{"formula": "RbBe4As3", "sg": "P4/mmm", "xc": "MACE-MPA-0+D3(BJ) (machine-learned potential)", "elastic modulus C44 [GPa]": 32.68, "ν_H": 0.230, "longitudinal sound velocity v_l (polycrystalline) [km s⁻¹]": 4.609, "S-wave velocity of the polycrystalline material [km s⁻¹]": 2.730, "θ_D from elastic constants [K]": 349.3}
{"formula": "Au₃H₃La₃P₂Sb", "sg": "No. 146", "xc": "PET-OMAD-S (machine-learned potential)", "elastic modulus C44 [GPa]": 44.35, "ν_H": 0.290, "longitudinal sound velocity v_l (polycrystalline) [km s⁻¹]": 3.844, "S-wave velocity of the polycrystalline material [km s⁻¹]": 2.090, "θ_D from elastic constants [K]": 263.4}
{"formula": "CaScSe₂", "sg": "No. 123", "xc": "MACE-MPA-0 (machine-learned potential)", "elastic modulus C44 [GPa]": 28.81, "ν_H": 0.235, "longitudinal sound velocity v_l (polycrystalline) [km s⁻¹]": 5.031, "S-wave velocity of the polycrystalline material [km s⁻¹]": 2.961, "θ_D from elastic constants [K]": 342.4}
{"formula": "CdPb₄SnTe₆", "sg": "No. 164", "xc": "PET-MAD-S 1.6 (machine-learned potential)", "elastic modulus C44 [GPa]": 27.04, "ν_H": 0.309, "longitudinal sound velocity v_l (polycrystalline) [km s⁻¹]": 2.893, "S-wave velocity of the polycrystalline material [km s⁻¹]": 1.522, "θ_D from elastic constants [K]": 157.2}
{"formula": "ordered Ta₁.₅Nb₀.₅Re", "sg": "No. 123", "xc": "SevenNet-0 (machine-learned potential)", "elastic modulus C44 [GPa]": 39.26, "ν_H": 0.433, "longitudinal sound velocity v_l (polycrystalline) [km s⁻¹]": 4.136, "S-wave velocity of the polycrystalline material [km s⁻¹]": 1.423, "θ_D from elastic constants [K]": 186.8}
{"formula": "yttrium antimonide (YSb)", "sg": "No. 194", "xc": "PBEsol", "elastic modulus C44 [GPa]": 52.28, "ν_H": 0.285, "longitudinal sound velocity v_l (polycrystalline) [km s⁻¹]": 4.261, "S-wave velocity of the polycrystalline material [km s⁻¹]": 2.337, "θ_D from elastic constants [K]": 254.4}
{"formula": "PtRuW", "sg": "No. 129", "xc": "PET-OMat-S (machine-learned potential)", "elastic modulus C44 [GPa]": 95.82, "ν_H": 0.320, "longitudinal sound velocity v_l (polycrystalline) [km s⁻¹]": 4.763, "S-wave velocity of the polycrystalline material [km s⁻¹]": 2.452, "θ_D from elastic constants [K]": 330.1}
{"formula": "NSSc₂", "sg": "No. 160", "xc": "PET-OMat-S (machine-learned potential)", "elastic modulus C44 [GPa]": 88.26, "ν_H": 0.218, "longitudinal sound velocity v_l (polycrystalline) [km s⁻¹]": 8.088, "S-wave velocity of the polycrystalline material [km s⁻¹]": 4.854, "θ_D from elastic constants [K]": 654.4}